CuHgPtO4 (Imma) by hybrid DFT (HSE06) -> computed Eg^dir 2.07 eV, bandgap calculated with spin–orbit coupling (SOC) 1.87 eV
SrPdBr5 (C2/c) by hybrid DFT (HSE06) -> computed Eg^dir 1.10 eV
KAgNpS3 (Cmcm) by hybrid DFT (HSE06) -> computed Eg^dir 1.99 eV
CaH2At2 (C2/m) by hybrid DFT (HSE06) -> computed Eg^dir 4.58 eV, bandgap calculated with spin–orbit coupling (SOC) 3.38 eV, computed minimum vertical band gap in the presence of SOC 3.58 eV